* surface reaction CH3NH2_ads → CH2NH2_ads + H_ads on CoAl(110), Al/Co termination: rev-vdW-DF2 (remark: not checked against measurements) reaction energy (each species adsorbed separately) -0.20 eV
* CH3CCH* ⟶ CH2CCH* + H* at the Si-terminated (011) facet of PtSi (lattice constants b < a < c): r2SCAN+rVV10//rev-vdW-DF2 (remark: not checked against measurements) reaction energy (each species adsorbed separately) 0.28 eV
* reaction Rh(cod)* → Rh(cyclo[CH2CH2CHCHCH2CHCHCH])* + H* on Rh(211), cod: 1,5-cyclooctadiene: rev-vdW-DF2 (remark: this method puts whole depositions too far uphill) reaction energy (each species adsorbed separately) -0.23 eV
* hydroxylated monoclinic ZrO2(-111), with 4.5 bridging OH per nm², reaction O-H* + Mo(MeCp)(CO)2(NO) → O-Mo(CO)2(NO)* + MeCpH (Mo(MeCp)(CO)2(NO) = dicarbonyl(methylcyclopentadienyl)(nitrosyl)molybdenum), 1.33 nm² cell: optB88-vdW//r2SCAN+rVV10 (remark: not checked against measurements) reaction energy (from the separated reactants to the adsorbed products) -0.34 eV, reaction energy (from the separated reactants to the separated products) 0.15 eV, desorption energy of the gaseous product 0.49 eV
* amorphous SiO2 surface bearing 4.1 OH groups per nm², reaction O-H* + HfCp2Cl2 → O-Hf(C5H5)2Cl* + HCl (HfCp2Cl2 = dichlorobis(cyclopentadienyl)hafnium) at a full inhibitor layer of bis(dimethylamino)dimethylsilane (bound by SiMe2(NMe2)2 + H* → SiC4H12N* + C2H7N; 2.1 per nm²), A = 1.45 nm² per cell: optB88-vdW//r2SCAN+rVV10 (remark: not checked against measurements; one patch of a glass that a learned potential made; the slab has a lower form) reaction energy (from the separated reactants to the adsorbed products) 0.66 eV, reaction energy (from the separated reactants to the separated products) 0.89 eV
* conversion of surface-bound cyclo[CH(O)CHCHCHCH] to cyclo[CCHCH(O)CHCH] by O adatoms, with OH* as co-product, on Mo(321): optB88-vdW//rev-vdW-DF2 (remark: not checked against measurements) reaction energy (each species adsorbed separately) 0.70 eV
* a-Si3N4 with 4.3 NH2/nm² and 4.3 NH/nm², reaction N-H* + AsH3 → N-AsH2* + H2, A = 1.16 nm² per cell: optB88-vdW//r2SCAN+rVV10 (remark: not checked against measurements; its edge-sharing tetrahedra may be unusually reactive; one patch of a glass that a learned potential made; the slab has a lower form) reaction energy (from the separated reactants to the adsorbed products) 0.13 eV, reaction energy (from the separated reactants to the separated products) 0.26 eV, desorption energy of the gaseous product 0.13 eV
* reaction IrCp(CO)2* + H* → Ir(CO)2* + CpH* on Ir(211): r2SCAN+rVV10//rev-vdW-DF2 (remark: this method puts whole depositions too far uphill; a pose with a barely broken bond is lower) reaction energy (each species adsorbed separately) -0.48 eV